With r²SCAN, we obtain for the titanium tantalum carbide TiTa2C3 in P-3m1, no. 164 a cell volume per atom of 10.8 Å^3/atom.
Calculations on quaternary Heusler VFeCoAl in F-43m, no. 216 with r²SCAN yield an E_form of -0.34 eV/atom.
Calculations on TaMo3 in Fm-3m with r²SCAN yield a surface energy of the most stable facet and termination of 3.02 J/m2 and a work function of the most stable termination of the lowest-energy surface of 4.53 eV.
With r²SCAN, we obtain for ordered Ag2In0.125Al0.875BO4 in I-4, no. 82 (temperature: 300, carriers: holes, doping: 19) an AMSET peak σS² along the most favorable axis divided by σS² along the least favorable axis at equal p-type doping and 300 K of 2.1, a ZT_max (p-type, T = 300 K, κph assumed) of 0.03, a hole deformation potential of 3.4 eV, a high-frequency dielectric constant used as input to AMSET of 4.3, a static permittivity entered in the AMSET transport calculation of 10.7 and an effective polar phonon energy of 41 meV.
Calculations on the point defect Al_Si in α-trisilicon tetranitride in P31c, no. 159 with the study of a defect (r²SCAN, against HSE06's band edges, with one trapped carrier's self-interaction removed) yield a defect formation energy for a midgap Fermi level, minimized over the allowed atomic chemical potentials of 0.02 eV.
Experimentally, HfGeTe4 (Cmc21) has a density of 7.35 g/cm³ (orthorhombic, 113 K, X-ray density). With vdW-DF3-opt2, we obtain for HfGeTe4 in Cmc21, no. 36 a calculated density of 7.24 g/cm3 and an energy above the lowest-energy combination of other phases of -3 meV per atom.
Calculations on the ordered ZnSe0.75S0.25(10-116) surface in R3m, no. 160 with band alignment in G0W0 (on r²SCAN's bands) yield an ionization energy (G0W0) of 6.90 eV and a G0W0 electron affinity of the most stable surface of 4.06 eV.
With r²SCAN, we obtain for intermetallic Ti3Fe in Immm, no. 71 a maximum atomic magnetic moment μ_max of 1.20 Bohr magnetons, a saturation magnetisation μ_0M_s of 0.09 T and a magnitude of the spin polarization at the Fermi level of 15 %.